Simulation summary

compound & system & functional & remark & result \\
\hline
adsorbed Ta(CH3)2Cl2 on ε-TaN(10-11) (N termination) & - & r²SCAN+rVV10//rev-vdW-DF2 & the same calculation in rev-vdW-DF2 missed its lab check; some starts fell apart, so it may be short-lived & formation energy ΔEf with respect to solid tantalum and gaseous CH4, HCl and H2 -3.82 eV \\
fluorine interstitial (F_i) in amorphous In-Ga oxide with In:Ga = 1:5 & site occupied as fluoride at defect charge -1, F bound 1.95 Å from Ga and 2.30 Å from In, electron chemical potential at the CBM, ½F2 reference state & HSE06 (relaxed in HSE06) & a learned potential made the glass; not checked against measurements; one site in one model & defect formation energy, q = -1 -3.41 eV \\
cyclo-C(CHCH)CHCHCHCHCH_ads at the Mo(111) surface & - & r²SCAN+rVV10//rev-vdW-DF2 & the same calculation in rev-vdW-DF2 missed its lab check & ΔE_form (ref. CH4(g) and H2(g)) 7.10 eV \\
CCHCHCHCCHC adsorbate on Ni(111) & - & optB88-vdW//rev-vdW-DF2 & the same calculation in rev-vdW-DF2 missed its lab check & ΔE_form (ref. CH4(g) and H2(g)) 8.03 eV \\
O vacancy near the interface of SiO2 on Si-strained Si0.75Ge0.25(001) & interface 1, 2.7 Å into a-SiO2, site CN = 2 (Si), εF at VBM of Si0.75Ge0.25, μ set by the O2 molecule & r2SCAN meta-GGA & one site in one model; not converged with the cell's size; not checked against measurements & formation energy (q = +2) 9.52 eV \\
low-density amorphous InGaZnO4 (5.53 g/cm³) with one O atom replaced by F & at an O site originally bonded to Zn at 2.07 Å, In at 2.09 Å, In at 2.15 Å, Zn at 2.17 Å, Fermi level at the conduction band minimum, against ½F2 and ½O2 & r2SCAN meta-GGA & a learned potential made the glass; not checked against measurements; one site in one model & defect formation energy, q = +1 -1.15 eV \\
CHC adsorbate on Ru(10-15) & - & optB88-vdW//rev-vdW-DF2 & the same calculation in rev-vdW-DF2 missed its lab check & ΔE_form (ref. CH4(g) and H2(g)) 1.40 eV \\
fluorine interstitial (F_i) in amorphous In-Ga oxide with In:Ga = 2:1 & fluoride bridging three In atoms when the charge is -1, In–F bonds 2.12 Å, 2.29 Å and 2.38 Å long, EF at the conduction band bottom, F chemical potential taken from ½F2 & HISS & a learned potential made the glass; not checked against measurements; one site in one model & defect formation energy, q = -1 -3.49 eV \\
Cl on O's site in amorphous In-Ga-Zn oxide (In:Ga:Zn = 1:4:1) & at an O site originally bonded to Ga at 1.90 Å, Ga at 1.90 Å, Ga at 1.92 Å, Fermi level at the conduction band minimum, against ½Cl2 and ½O2 & DD-PBE0 & a learned potential made the glass; not checked against measurements; one site in one model; may include the glass's own relaxation; includes a lasting rearrangement of the glass & defect formation energy, q = +1 3.18 eV; defect formation energy, q = -1 2.78 eV \\
Ni/Si-terminated NiSi(111) with adsorbed Ni(CO) & - & r²SCAN+rVV10//rev-vdW-DF2 & the same calculation in rev-vdW-DF2 missed its lab check & formation energy ΔEf with respect to solid nickel and gaseous CH4, H2O and H2 0.52 eV \\
HCO on Si-terminated MnP-type RhSi(011), axes b < a < c & - & RPBE//rev-vdW-DF2 & the same calculation in rev-vdW-DF2 missed its lab check & E_form (ref. CH4(g), H2O(g), H2(g)) 2.02 eV \\
BF2 adsorbate on W(110) & - & r²SCAN+rVV10//rev-vdW-DF2 & the same calculation in rev-vdW-DF2 missed its lab check & E_form (ref. HF(g), BH3(g), H2(g)) -3.69 eV \\
Mo(CH3NCH2)(N(CH3)2) on the Si-terminated Mo3Si(110) surface & - & rev-vdW-DF2 & this method missed its lab check & formation energy ΔEf with respect to solid molybdenum and gaseous CH4, NH3 and H2 2.59 eV \\
a-InGaZnO (In:Ga:Zn = 5:1:3) with one O atom replaced by Cl & O site originally coordinated by Ga (1.88 Å) and three In (2.16, 2.18, 2.23 Å), EF at the CBM, referenced to ½Cl2 and ½O2 & HSE06 (relaxed in HSE06) & a learned potential made the glass; not checked against measurements; one site in one model & defect formation energy, q = +1 2.72 eV; defect formation energy, q = -1 4.49 eV \\
chlorine interstitial (Cl_i) in amorphous In-Zn oxide with In:Zn = 1:3 & at a site where it rests at charge -1 as a chloride ion, with Cl bonded to Zn at 2.40 Å, Zn at 2.40 Å, Zn at 2.41 Å, Zn at 2.61 Å, Fermi level at the conduction band minimum, against ½Cl2 & r2SCAN meta-GGA & a learned potential made the glass; not checked against measurements; one site in one model & defect formation energy, q = -1 -0.35 eV \\
adsorbed CH3CHC on Si-terminated NiSi2(111) & - & r²SCAN+rVV10//rev-vdW-DF2 & the same calculation in rev-vdW-DF2 missed its lab check & ΔE_form (ref. CH4(g) and H2(g)) 3.70 eV \\
cyclo-CH(O)CHCHCHCHCH_ads at the Rh(211) surface & - & rev-vdW-DF2 & this method missed its lab check & E_form (ref. H2O(g), CH4(g), H2(g)) 5.04 eV \\
CH3CH2CH2CH2 on the Si-terminated C49-TiSi2(021) surface (a < c < b) & - & r²SCAN+rVV10//rev-vdW-DF2 & the same calculation in rev-vdW-DF2 missed its lab check & ΔE_form (ref. CH4(g) and H2(g)) 1.69 eV \\
F-for-O substitution in amorphous Ga-Zn oxide with 5 Ga to every 1 Zn & in place of an O atom that had three Ga neighbors at 1.87, 1.93 and 1.95 Å, Fermi level at the bottom of the conduction band, with 1/2 F2 and 1/2 O2 as references & HISS & a learned potential made the glass; not checked against measurements; one site in one model & defect formation energy, q = -1 -0.22 eV \\
Co/Si-terminated CoSi2(110) with adsorbed SiClF2 & - & r²SCAN+rVV10//rev-vdW-DF2 & the same calculation in rev-vdW-DF2 missed its lab check & ΔEf [HF(g)/SiH4(g)/HCl(g)/H2(g) reference] -4.50 eV \\
Si(CH3)(CHCH2) adsorbed on Cu(111) & - & r²SCAN+rVV10//rev-vdW-DF2 & the same calculation in rev-vdW-DF2 missed its lab check & E_form (ref. CH4(g), SiH4(g), H2(g)) 2.20 eV \\
F on O's site in amorphous In-Zn oxide (In:Zn = 2:1) & at an O site originally bonded to In at 2.09 Å, In at 2.09 Å, In at 2.12 Å, Fermi level at the conduction band minimum, against ½F2 and ½O2 & HISS & a learned potential made the glass; not checked against measurements; one site in one model & defect formation energy, q = +1 -1.43 eV \\
Al(CH3CH(CH2)CH3)2 adsorbed on Al-terminated Al3Ti(110) & - & r²SCAN+rVV10//rev-vdW-DF2 & the same calculation in rev-vdW-DF2 missed its lab check; some starts fell apart, so it may be short-lived & E_f [reference phases: Al(s), CH4(g), H2(g)] 4.66 eV \\
F-for-O substitution in amorphous In-Zn oxide with 1 In to every 5 Zn & mean over sites, Fermi level at the conduction band minimum, against ½F2 and ½O2 & HISS & a learned potential made the glass; not checked against measurements; some of its traps are shallow in r2SCAN, and may ionise in a larger cell & defect formation energy, q = -1 0.55 eV \\